Calculated properties

rev-vdW-DF2//r²SCAN+rVV10 predicts that the reaction Mn(N2H4)* + N2H4(g) → Mn(N2H4)2* at a top Mn atom (originally bonded to 5 Cl) on MnCl2(10-14) (1.58 nm² cell) (remark: not checked against measurements) has a reaction energy of the ligand's uptake of -1.41 eV.